Calculated properties

We ran DFT (LDA) on the (100) surface of NaLaTiO4 (P4/nmm) (9.4 Å film) and found that its E$_{vac}$ − E$_{VBM}$ is 5.09 eV.